Computed values

V3GaN [Cmcm, no. 63] by DFT-LDA (remark: doubtful: it includes the strain energy of another functional's geometry) → ΔE_f -0.97 eV/atom
RuAg6IrPd [Imm2, no. 44] by DFT (PBEsol) → magnetic moment 0.26 Bohr magnetons per atom
SrAu8Ag3 [Cm, no. 8], Li replacing Ag (next to 4 Ag and 12 Au), x_Li = 16.7% by HSE06 hybrid DFT → near-Fermi-level density of states (DOS, window half-width ≈ 0.4 eV) 0.237 states/eV per atom
LaIrIn2 [Cmcm], (010) surface, 5.1 Å film by DFT (PBEsol) → vacuum work function 3.07 eV
LaYAgAl [P4mm] by SevenNet-0 (machine-learned potential) → K_0 50 GPa
UNI [P4/nmm, no. 129], 2D slab, 1-layer slab by LDA+U → computed bandgap 0.91 eV
Nb5WC3 [P3m1, no. 156], neutral antisite Nb on the W sublattice, 36-site supercell, all Δμ = 0 relative to the elemental phases by DFT (PBEsol) → E_form -0.67 eV
SrCa2Zn2Si2 [R-3m, no. 166], neutral native Ca interstitial, simulation box of 28 atoms by r2SCAN-L → near-Fermi-level density of states (DOS, window half-width ≈ 0.4 eV) 0.427 states/eV per atom
VRh3 [P6_3/mmc, no. 194], neutral antisite Rh on the vanadium sublattice, simulation box of 24 atoms by r2SCAN meta-GGA → average outward displacement of the defect's nearest neighbors 0.011 Å, maximum host-atom displacement 0.034 Å
famatinite (Cu3SbS4), P replacing Sb, 1 out of 4 by HSE06 hybrid DFT → near-Fermi-level density of states (DOS, window half-width ≈ 0.4 eV) 0.019 states/eV per atom
Hf10VSnSb4 [C2, no. 5], P replacing Sb, 1 out of 8 by SevenNet-l3i5 (machine-learned potential) → substitution energy E_sub -1.07 eV
LiRaFeF6 [P312, no. 149], (11-20) surface plane, 5.3 Å slab by HSE06 hybrid DFT → maximum local spin moment 4.188 μB
WPd6In [P4/mmm] by r2SCAN meta-GGA → lattice constant a 3.940 Å, unit-cell parameter c 7.973 Å, density 12.57 g/cm3, average nearest-neighbor distance 2.739 Å, average nearest-neighbor distance around In (CN = 12) 2.851 Å
LaRh6Ge4 [P-6m2] by PBEsol+DMFT → largest lasting magnetic moment of any d shell in the paramagnetic regime 0.057 μB, largest instantaneous d-electron local moment 1.197 μB
MgCd2HgTe4 [Pm, no. 6] by optB88-vdW → computed largest spacing between adjacent energy levels near the Fermi level 0.404 eV, computed gap between the highest occupied and lowest unoccupied levels 0.404 eV
ScZrSnC [P-3m1], Nb substituting for Sc, 1 in 8 by r2SCAN+SOC (remark: doubtful: it includes the strain energy of another functional's geometry) → substitution energy E_sub 0.34 eV
RbKC2 [Pnma, no. 62], (010) surface plane, 11.4 Å slab by HISS → E_vac − E_CBM 0.63 eV
AgIn4SbSe8 [R3m, no. 160], neutral Se vacancy defect (next to 3 In and 1 Sb), 28-site supercell, all Δμ = 0 relative to the elemental phases by HSE06 hybrid DFT (remark: doubtful: it includes the strain energy of another functional's geometry) → E_form 1.17 eV
NpAsS [P4/nmm, no. 129] by r2SCAN meta-GGA → magnetic moment 1.27 Bohr magnetons per atom
RbCuO2 [P2_1/m, no. 11] by evGW0@PBEsol → computed bandgap 3.74 eV
Fe2Co3Pt5 [P4/mmm], Ir substituting for Pt (site 1 of 3), 5% Ir by DFT (PBEsol) → lattice constant a 2.671 Å, unit-cell parameter c 18.41 Å, average bond length at the dopant site (12 nearest neighbors) 2.614 Å, per-atom volume change ΔV/V_0 -0.140 %
Pt5Al [C2/m, no. 12], (100) surface plane, 5.7 Å slab by HISS → vacuum work function 5.44 eV
Ti3Fe [Pm-3n, no. 223] by r2SCAN+rVV10 → near-Fermi-level density of states (DOS, window half-width ≈ 0.4 eV) 1.556 states/eV per atom
InAlS2 [Pnma, no. 62], Pb replacing In, x_Pb = 6.25% by HSE06 hybrid DFT → computed largest spacing between adjacent energy levels near the Fermi level 1.086 eV, computed gap between the highest occupied and lowest unoccupied levels 0.000 eV
Fe5WSi4 [P4/mmm, no. 123] by r2SCAN meta-GGA (remark: doubtful: it includes the strain energy of another functional's geometry) → ΔE_f -0.18 eV/atom
IrNi5 [P-62m], (10-10) surface, 3.8 Å film by r2SCAN meta-GGA → near-Fermi-level density of states (DOS, window half-width ≈ 0.2 eV) 0.949 states/eV per atom, spin polarization near the Fermi level -45.58 %, maximum local spin moment 0.923 μB
Ti2PdSiGe [Pmc21] by r2SCAN meta-GGA → ΔE_f -0.72 eV/atom
Mg2WMoO6 [R3, no. 146] by DFT (PBEsol) → near-Fermi-level density of states (DOS, window half-width ≈ 0.4 eV) 0.399 states/eV per atom, spin polarization near the Fermi level -28.52 %, maximum local spin moment 1.309 μB
Ca2Mg4Zn [R-3m], (0001) surface, 22.2 Å film by HSE06 hybrid DFT → computed bandgap 0.00 eV
Cd2HgSeTe2 [Cm, no. 8], Bi replacing Se, 1 out of 6 by DFT (PBEsol) → computed gap between the highest occupied and lowest unoccupied levels 0.000 eV
HfTi5C3 [C2/m, no. 12], neutral C vacancy defect (site 4 of 4), simulation box of 36 atoms by r2SCAN meta-GGA → near-Fermi-level density of states (DOS, window half-width ≈ 0.4 eV) 0.665 states/eV per atom
Fr3HCl2 [P-3m1, no. 164] by r2SCAN+D3(BJ) → computed largest spacing between adjacent energy levels near the Fermi level 3.091 eV, computed gap between the highest occupied and lowest unoccupied levels 3.091 eV